Calculated properties

Compound; Symmetry; Theory; Remark; Energy of mixing from MgFe2O3 and CaFe2O3 in the Immm structure [meV/atom]
CaMgFe4O6; C2/m; HSE; doubtful: the cell and its end members may not have kept one structure; -8.828